gas-phase abstraction Ni(EtCp)2 + OH → Ni(cyclo[C(CH2CH2)CHCHCHCH])(EtCp) + H2O; ωB97X-D3(BJ); q_Ni (Hirshfeld, product 1) 0.19 e; new O–H bond length in the second product 0.96 angstrom; Mayer bond order of the new O-H bond in the second product 1.00; Hirshfeld charge on O in the second product -0.33 e